TaNb5P6 (space group Imm2), (010) surface, 15.1 Å film by DFT (PBE) -> surface energy 2.66 J/m2
(010) ordered Ga₀.₄Al₀.₆Sb surface (space group Cm), t_film = 6.6 Å by PBE+D3(BJ) (remark: doubtful: it includes the strain energy of another functional's geometry) -> surface energy 0.72 J/m2
(11-20) ordered Hg₀.₅Cd₀.₅S₀.₅Te₀.₅ surface (space group R3m), t_film = 4.4 Å by DFT (PBE) -> surface energy 0.11 J/m2
(110) ZnAgPt₂ surface (space group P4/mmm), t_film = 6.1 Å by PET-MAD-S 1.6 (machine-learned potential) -> surface energy 1.60 J/m2
(110) zinc-blende gallium phosphide surface (space group F-43m), t_film = 5.8 Å by DFT (PBE) (remark: doubtful: it includes the strain energy of another functional's geometry) -> surface energy 0.82 J/m2; vs expt.: surface energy 1.9 J/m² (zinc-blende, (110) face)
(111) Zr₃Mg surface (space group Pm-3m), t_film = 7.7 Å by EAM (force field) -> surface energy 1.32 J/m2
Y2ClF (space group R3m), (11-20) surface, 7.4 Å film by DFT (PBEsol) (remark: doubtful: it includes the strain energy of another functional's geometry) -> surface energy 0.64 J/m2
(110) Ni₂CoMn surface (space group Pmmm), t_film = 4.1 Å by DFT (PBEsol) (remark: not the ground state; doubtful) -> surface energy 2.15 J/m2
InAl3N4 (space group P3m1), (11-20) surface, 8.0 Å film by DFT-LDA (remark: doubtful: it includes the strain energy of another functional's geometry) -> surface energy 1.91 J/m2
(010) Sn₂Si₃CGe₄ surface (space group Imm2), t_film = 6.0 Å by PET-OMat-S (machine-learned potential) -> surface energy 0.86 J/m2
BaTiNi2Sb2 (space group R3m), (11-20) surface, 4.3 Å film by DFT (PBEsol) -> surface energy 1.05 J/m2
(010) PdHfSi surface (space group Pnma), t_film = 3.9 Å by DFT (PBE) -> surface energy 1.89 J/m2
(010) AgAu₂ surface (space group Immm), t_film = 6.1 Å by DFT-LDA (remark: doubtful: it includes the strain energy of another functional's geometry) -> surface energy 1.37 J/m2
(10-11) Ag₂Au surface (space group P-3m1), t_film = 4.8 Å by PET-OMat-S (machine-learned potential) -> surface energy 0.68 J/m2
(010) AlIn₂PAs₂ surface (space group Cm), t_film = 6.3 Å by RPBE+D3 (remark: doubtful: it includes the strain energy of another functional's geometry) -> surface energy 0.74 J/m2
MgSnN2 (space group P3m1), (11-20) surface, 3.5 Å film by vdW-DF2 (remark: doubtful: it includes the strain energy of another functional's geometry) -> surface energy 1.19 J/m2